First-principles data

Compound, Symmetry, Theory, Mean atomic volume [Å^3/atom]
SnMoTe4, P2/m, PBEsol, 27.7